First-principles data

TaNbC2 [R-3m], (11-20) surface, 7.9 Å film / r2SCAN+SOC / near-Fermi-level density of states (DOS, window half-width ≈ 0.2 eV): 0.412 states/eV per atom
AlI₂Ti₅ [#139], ultrathin sheet, 1-layer / optB88-vdW / near-Fermi-level density of states (DOS, window half-width ≈ 0.2 eV): 1.030 states/eV per atom